Computed values

Ta2Co5NiAl4 (I4/mmm) by HSE06 => theoretical band gap 0.00 eV
LuCuIn (P31m), Zr-on-Lu substitution (Zr_Lu), 1/9 substitution by r²SCAN-L => density of states within about 0.4 eV of the Fermi level 0.397 states/eV per atom
Na2AgAsS4 (I-4), neutral Na antisite on the Ag site (Na_Ag), 32 atoms/cell by HSE06 => theoretical widest gap near the Fermi level 2.257 eV, theoretical gap between filled and empty levels 2.257 eV
Rb2Zn3O4 (C2/c), neutral Zn vacancy (V_Zn) (site 1 of 2), supercell size: 36 atoms, reference: pure elements by r²SCAN+D3(BJ) => formation energy 4.66 eV